Computed values

Task: estimate the transition-state theory on r²SCAN+rVV10 result for the reaction Ta-O + H2S → Ta-SH + H-O of one molecule with one Ta-O bond in amorphous Ta2O5 (at one 1.84 Å bond picked for a low transition state, with the attacked Ta bonded to 6 O, and the leaving O to 2 Ta at an angle of 141° to the bond) (remark: not checked against measurements; a learned potential made the glass; other bonds change too; may be several orders of magnitude too high; the search is unsure in glasses with a metal; includes the molecule's move from another atom, where it may react more easily; the attacked bond doesn't fully break; a higher saddle may lie on the way; no tunnelling or back reaction).
Answer: common logarithm of the rate constant in s⁻¹ at T = 25 °C, given a molecule neighboring the bond -0.4

Q: What does r²SCAN+rVV10 + harmonic transition-state theory on rescaled rev-vdW-DF2 geometries and vibrations give for inward diffusion of H at the Al/Ru-terminated RuAl(110) surface (the most weakly bound atom of an adsorbed layer of 10.5 H atoms/nm² (8 per cell), with the others left on the surface, from its most stable site up to 2.15 Å deep to that 2.15 to 4.3 Å deep, no tunneling) (remark: not checked against measurements; the slab may have a lower magnetic state)?
A: The log₁₀[k(200 °C)/s⁻¹] is 12.2, the log₁₀[k(300 °C)/s⁻¹] is 12.4 and the log₁₀[k(400 °C)/s⁻¹] is 12.5.

Task: estimate the transition-state theory on r²SCAN+rVV10 result for the reaction Ge-Se + HF → Ge-F + H-Se of one molecule with one Ge-Se bond in a-GeSe2 (one typical bond, r = 2.37 Å, θ(Ge–Se–Ge) = 98°, nearest neighbors of attacked Ge: 4 Se, of leaving Se: 2 Ge) (remark: not checked against measurements; a learned potential made the glass; may be several orders of magnitude too high; the highest of 2 saddles; no tunnelling or back reaction).
Answer: common logarithm of the rate constant in s⁻¹ at T = 25 °C, given a molecule neighboring the bond -9.8 and decadic logarithm of the rate in s⁻¹, normalised per bond, with the dissolved molecules in equilibrium with 1 bar of gas at 25 °C -9.9

Task: estimate the RPBE + harmonic transition-state theory on rescaled rev-vdW-DF2 geometries and vibrations result for inward diffusion of Si at the Al-terminated γ-TiAl(110) surface (indices of the four-atom cell, 1.5 Si atoms/nm², from its most stable site on the surface to that up to 2.15 Å deep) (remark: not checked against measurements; metastable, as a structure with a displaced host atom lies lower; a whole plane shifted sideways, so it may depend on the slab's size; a lower route may have been missed; rough, as the saddle is mainly a motion of other atoms; the saddle leads to a state with a displaced host atom).
Answer: log₁₀[k(200 °C)/s⁻¹] -7.7, log₁₀[k(300 °C)/s⁻¹] -4.3 and log₁₀[k(400 °C)/s⁻¹] -1.9